First-principles data

formula, space group, functional, result
Ba2AlSbO6, Fm-3m, r2SCAN meta-GGA, ρ_calc 6.81 g cm⁻³; decomposition energy ΔE_d (compound minus competing phases) 14 meV atom⁻¹; cohesive energy of the solid 5.43 eV atom⁻¹
Zr3CON, Imm2, r2SCAN meta-GGA, ρ_calc 7.03 g cm⁻³; cohesive energy of the solid 7.32 eV atom⁻¹; total DOS at the Fermi energy 0.32 per eV per atom
Cs2As4O7, Imm2, r2SCAN+rVV10, ρ_calc 3.93 g cm⁻³; cohesive energy of the solid 4.06 eV atom⁻¹
Fe6GaAs, P-6m2, r2SCAN meta-GGA, ρ_calc 8.04 g cm⁻³; decomposition energy ΔE_d (compound minus competing phases) 64 meV atom⁻¹; cohesive energy of the solid 4.26 eV atom⁻¹; total DOS at the Fermi energy 0.48 per eV per atom
Rb2CrCl6, I4/mmm, r2SCAN+rVV10, ρ_calc 3.12 g cm⁻³; decomposition energy ΔE_d (compound minus competing phases) 28 meV atom⁻¹; cohesive energy of the solid 3.27 eV atom⁻¹
Li2NiNCl, P4/mmm, r2SCAN meta-GGA, ρ_calc 2.96 g cm⁻³; decomposition energy ΔE_d (compound minus competing phases) 217 meV atom⁻¹; cohesive energy of the solid 3.57 eV atom⁻¹
RaZnSbP, P4/nmm, r2SCAN+rVV10, ρ_calc 6.76 g cm⁻³; decomposition energy ΔE_d (compound minus competing phases) 41 meV atom⁻¹; cohesive energy of the solid 3.18 eV atom⁻¹; total DOS at the Fermi energy 0.11 per eV per atom
ThBiSb, P4/nmm, r2SCAN+rVV10, ρ_calc 10.14 g cm⁻³; cohesive energy of the solid 4.74 eV atom⁻¹; total DOS at the Fermi energy 0.318 per eV per atom
HgHfS3, C2/m, r2SCAN+rVV10, ρ_calc 6.73 g cm⁻³; decomposition energy ΔE_d (compound minus competing phases) 135 meV atom⁻¹; cohesive energy of the solid 4.38 eV atom⁻¹
KLi2LaCl6, P312, r2SCAN+rVV10, ρ_calc 2.57 g cm⁻³; cohesive energy of the solid 4.02 eV atom⁻¹
CsCuCdTe2, I-4m2, r2SCAN+rVV10, ρ_calc 5.97 g cm⁻³; decomposition energy ΔE_d (compound minus competing phases) 48 meV atom⁻¹; cohesive energy of the solid 2.90 eV atom⁻¹
Ca2PdGe3, P6/mmm, r2SCAN meta-GGA, ρ_calc 5.12 g cm⁻³; decomposition energy ΔE_d (compound minus competing phases) -39 meV atom⁻¹; cohesive energy of the solid 4.06 eV atom⁻¹; total DOS at the Fermi energy 0.21 per eV per atom